Computed values

| Formula | Symmetry | Theory | Remark | Mixing enthalpy with respect to Imm2 Ga$_4$AlP$_5$ and Imm2 In$_4$AlP$_5$ [meV per atom] |
|---|---|---|---|---|
| AlGa$_2$In$_2$P$_5$ | Imm2, No. 44 | r²SCAN-L | doubtful: it includes the strain energy of another functional's geometry | 11.68 |